diffusion of the pair of substitutional Ta and a vacancy on Si sites along the coincidence interface of tetragonal MoSi2(110) with Ti-terminated TiN(111), matched at 4:9 surface cells, rotated by 0.1°, TiN strained by 0.9% and 0.6% by RPBE (remark: the same calculation in r2SCAN missed its lab check; an idealized interface; may be too low, as the bulk's cell is small) => migration barrier in the easiest direction minus the bulk's, plus the segregation energy -0.39 eV
diffusion of the Si vacancy along the (114)[1-10] symmetric tilt grain boundary in C11b WSi2 by DFT-r2SCAN (remark: not checked against measurements) => migration barrier in the easiest direction minus the bulk's, plus the segregation energy -1.91 eV
Al self-interstitial migration along the CsCl-type RuAl Σ3[1-10](112) STGB by RPBE (remark: not checked against measurements; the defect's lowest form includes an antisite, and might come apart; a path might leave an antisite behind) => migration barrier in the easiest direction minus the bulk's, plus the segregation energy -0.98 eV
diffusion of the Si vacancy along the (114)[1-10] symmetric tilt grain boundary in C11b MoSi2 by DFT-PBEsol (remark: not checked against measurements) => migration barrier in the easiest direction minus the bulk's, plus the segregation energy -2.45 eV